First-principles data

According to r²SCAN+D3(BJ)-ATM, the (10-10) surface of Pt2Al3 (P-3m1) (10.9 Å film) has an E_vac − E_F of 4.77 eV. At the DFT-PBE level, a 2D sheet of Y₄C₄I₃Br (remark: doubtful) shows an E_vac − E_F of 4.35 eV. At the DFT-PBE level, the (100) monoclinic CoCrSi₂ surface (P2₁) (film thickness 4.6 Å) shows an E_vac − E_F of 4.83 eV. According to DFT-PBEsol, the (100) surface of ThCoSi3 (I4mm) (6.2 Å film) has an E_vac − E_F of 4.00 eV. At the DFT-PBEsol level, the (100) surface of AlSnN2Br (I-4m2) (5.5 Å film) shows an E_vac − E_F of 5.23 eV. According to RPBE, the (11-20) rhombohedral AuSbTe₂ surface (R3m) (film thickness 6.2 Å) has an E_vac − E_F of 4.61 eV. At the DFT-r2SCAN level, the (10-11) surface of GeBi2Se2Te2 (R-3m) (7.1 Å film) shows an E_vac − E_F of 4.89 eV. According to DFT-PBEsol, the (010) surface of Ni2GeSi (Pmn21) (15.7 Å film) has an E_vac − E_F of 4.68 eV.